Computed values

trigonal AcAl2Si2 [P-3m1] by DFT-r2SCAN → volume per atom 23.0 Å^3/atom